Formula; System; Functional; Remark; Result
(2×1)-reconstructed Si₀.₅Ge₀.₅(100) with each dimer atom capped by one H; reaction Si2H6 → SiH2(SiH3)* + H* (opening one of the surface's Si-Ge bonds), supercell area of 1.22 nm²; rev-vdW-DF2//r²SCAN+rVV10; "r2SCAN+rVV10 missed its lab check on barriers; one random arrangement of the alloy"; "activation energy Ea referenced to the adsorbed state 1.87 eV; transition-state energy relative to the separated reactants 1.52 eV"
pristine (101̄0) facet of hexagonal wurtzite ZnO; etch step CF4(g) → CF3 (on 1 O) + F (on 2 Zn) (CF4 breaking its C-F bond), in-plane cell area of 1.34 nm²; rev-vdW-DF2//r²SCAN+rVV10; not checked against measurements; "forward barrier from the adsorbed state 2.01 eV; transition-state energy relative to the separated reactants 1.80 eV; reverse activation energy 3.22 eV; overall reaction barrier, taken as the greatest climb from any state to one after it 2.01 eV"
non-crystalline SiO₂ with 4.1 surface OH per nm²; "reaction O-Si(nPr)Cl2* + H2O → O-Si(nPr)Cl(OH)* + HCl (co-reactant's ligand exchange; following O-H* + Si(nPr)Cl3 → O-Si(nPr)Cl2* + HCl; the grafted Si is bonded to one O of the surface), surface supercell of 1.45 nm²"; ωB97M-V//r²SCAN+rVV10 with a CCSD(T) cluster correction; "r2SCAN+rVV10 missed its lab check on barriers; a lower path may exist; one patch of a glass that a learned potential made"; "Ea (relative to the adsorbed state) 0.91 eV; transition-state energy relative to the separated reactants 0.40 eV; reverse activation barrier measured from the adsorbed final state 0.77 eV"
bare Cu(111); "reaction CH3O3S* + H2 → MeSO3H + H* at a full inhibitor layer of methanesulfonic acid (bound by MeSO3H → CH3SO3* + ½ H2; 5.4 per nm²), 1.48 nm² cell"; optB88-vdW//r²SCAN+rVV10; r2SCAN+rVV10 missed its lab check on layers' densities and losses; "activation energy Ea referenced to the adsorbed state 0.57 eV; transition-state energy relative to the separated reactants 0.71 eV; energy of the adsorbed products relative to the separated reactants -0.29 eV; reaction energy from the separated reactants to the separated products 0.70 eV; energy of desorption of the volatile product 1.00 eV"